Computed values

When an additional zinc atom in an amorphous SiBCN matrix containing 8% hydrogen (q = 0, average of the lowest-energy sites of the cells) is calculated with r2SCAN meta-GGA (remark: the glass is a bond-switching model; the guest binds to a flaw of the glass in some cells), the Bader charge of Zn is 1.15 e and the net spin moment is 0.0 μB.